Relaxed structures from a DFT study of Y on Zr's site next to interstitial H in ZrSiO4 (I41/amd)

They can include metastable forms, forms that only their symmetry keeps from distorting, and reference structures, such as a clean host or a free molecule. Many lattices were held, and may come from another functional. Learned potentials proposed many of the starting structures, and made any amorphous part.

A supercell with the defect (1 H, 120 O, 30 Si, 1 Y and 29 Zr atoms, charge -1, net moment 1 μB), relaxed in HSE06:
181
Lattice="-9.9342 3.3114 -8.982 3.3114 9.9342 8.982 9.9342 -3.3114 -8.982" pbc="T T T"
O 0.009 0.529 -16.816
Si 0.009 1.702 -15.72
O -1.21 1.669 -14.632
O 1.223 1.666 -14.627
Zr -3.3 1.657 -14.228
O 3.337 -0.438 -13.791
O 0.001 3.755 -13.149
Zr 0.007 1.654 -12.728
O 2.098 1.646 -12.302
O -4.514 1.664 -12.308
O -2.083 1.663 -12.31
O 2.092 4.952 -11.659
Zr 6.623 -1.626 -11.216
Si 3.316 1.642 -11.229
Si -3.295 1.668 -11.231
Zr 0.002 4.96 -11.235
O 0.002 0.44 -10.799
O -6.583 2.867 -10.823
O 0.005 2.872 -10.809
O 3.315 0.422 -10.156
O -3.285 2.884 -10.155
O 3.356 6.981 -10.221
O 3.312 2.853 -10.148
Si 0.007 1.657 -9.728
Si 6.622 1.665 -9.73
Zr 3.315 4.93 -9.715
Zr -3.297 4.97 -9.736
O 5.359 -1.67 -9.299
O 7.767 -1.661 -9.34
O 5.41 4.947 -9.318
O -5.342 4.964 -9.292
O -1.209 4.968 -9.312
O 1.217 4.957 -9.317
O 1.223 1.649 -8.65
O 5.403 1.65 -8.654
O -1.206 1.662 -8.646
O 1.118 8.244 -8.624
Si 6.593 -1.661 -8.237
Zr 3.313 1.62 -8.232
Zr -3.296 1.669 -8.227
Si -6.576 4.969 -8.233
Si 0.005 4.966 -8.233
Y 3.309 8.255 -8.183
O 3.303 -0.456 -7.812
O 3.311 3.664 -7.79
O -3.29 3.751 -7.806
O 3.313 6.064 -7.834
O -3.294 6.187 -7.808
O 6.612 -0.441 -7.157
O 0.007 3.746 -7.16
O 6.615 3.752 -7.155
O 6.617 6.184 -7.154
O -6.586 3.759 -7.142
O -6.601 6.185 -7.149
O -0.011 6.176 -7.147
Zr 0.004 1.661 -6.729
Zr 6.625 1.655 -6.737
Si 3.309 4.897 -6.731
Si -3.301 4.969 -6.734
Zr 0.004 8.281 -6.728
O 2.092 1.625 -6.307
O 4.532 1.631 -6.311
O -4.526 1.655 -6.316
O -2.091 1.657 -6.307
O 8.708 1.684 -6.311
O -4.533 8.269 -6.311
O -2.097 8.283 -6.318
O 2.052 8.269 -6.212
O 4.574 8.268 -6.215
O 2.094 4.934 -5.651
O 4.525 4.936 -5.65
O -4.518 4.978 -5.656
O -2.089 4.96 -5.653
O 8.708 4.97 -5.662
Si 3.314 1.643 -5.234
Si -3.315 1.654 -5.234
Si 9.93 1.663 -5.245
Zr -6.619 4.96 -5.241
Zr 0.002 4.971 -5.236
Zr 6.609 4.971 -5.241
Si -3.311 8.279 -5.239
Si 3.314 8.274 -5.203
O -0.021 0.428 -4.818
O 6.628 0.442 -4.824
O 0.01 2.871 -4.836
O 6.621 2.878 -4.818
O -6.633 7.052 -4.827
O -0.03 7.065 -4.81
O 6.644 7.051 -4.813
O -0.019 9.509 -4.815
O 3.318 0.426 -4.161
O -3.329 2.879 -4.164
O 3.317 2.866 -4.165
O 9.92 2.875 -4.161
O -3.301 7.063 -4.162
O -3.32 9.498 -4.163
O 3.313 7.053 -4.126
O 3.315 9.497 -4.128
Zr 9.911 4.956 -3.766
Si -0.003 1.658 -3.746
Si 6.621 1.658 -3.744
Zr -3.307 4.971 -3.745
Zr 3.307 4.961 -3.738
Si -6.618 8.263 -3.746
Si -0.007 8.291 -3.743
Si 6.629 8.272 -3.742
O -5.401 4.969 -3.324
O -1.216 4.981 -3.326
O 1.215 5.004 -3.335
O 5.403 4.968 -3.33
O 7.839 4.975 -3.311
O -1.246 1.698 -2.707
O 1.232 1.655 -2.699
O 5.408 1.655 -2.666
O 7.845 1.656 -2.672
O -5.397 8.239 -2.676
O -1.224 8.307 -2.665
O 1.215 8.298 -2.672
O 5.407 8.276 -2.668
O 7.841 8.262 -2.658
Zr 3.304 1.656 -2.23
Si 0.003 5.026 -2.248
Si 6.61 4.965 -2.245
Zr -3.313 8.282 -2.247
Zr 3.306 8.279 -2.241
O 9.891 3.739 -1.835
O -3.324 3.764 -1.83
O 3.318 3.762 -1.834
O -3.305 6.19 -1.827
O 3.308 6.19 -1.813
O 10.036 6.163 -1.824
O -3.294 10.375 -1.831
H 11.938 6.301 -1.443
O 6.607 3.745 -1.175
O 6.592 6.182 -1.172
O -0.007 6.26 -1.193
O 0.021 10.387 -1.174
O 0.031 3.859 -1.147
Zr -0.007 8.307 -0.752
Zr 6.611 8.264 -0.753
Si -3.261 11.594 -0.75
Zr 0.02 1.736 -0.724
Si 9.877 4.941 -0.742
Si 3.306 4.969 -0.745
O 2.189 1.671 -0.352
O -2.098 8.294 -0.327
O 2.087 8.287 -0.329
O 4.521 8.279 -0.331
O -2.102 4.985 0.332
O 2.1 4.989 0.342
O 4.521 4.958 0.333
O 8.641 4.984 0.298
O -4.451 11.626 0.332
O -2.035 11.588 0.313
Zr 0 4.993 0.734
Si -3.315 8.28 0.749
Si 3.305 8.28 0.743
Zr 6.6 4.961 0.755
O 0.014 2.973 1.238
O 6.6 7.049 1.174
O -0.015 7.082 1.158
O -0.007 9.514 1.166
O 3.313 7.066 1.824
O 9.915 7.064 1.835
O 3.309 9.496 1.821
Zr 3.304 4.957 2.249
Si -0.014 8.292 2.235
Si 6.619 8.265 2.249
Zr -3.317 11.598 2.242
O 1.225 5.009 2.678
O 1.207 8.289 3.3
O 5.403 8.276 3.325
O 7.838 8.272 3.325
Zr 3.308 8.275 3.705
O 3.342 6.174 4.159
O -0.005 10.368 4.824
Zr 6.644 8.282 5.24
O 2.075 8.142 5.579
O 4.534 8.294 5.653
Si 3.285 8.124 6.642
O 2.973 9.458 7.618
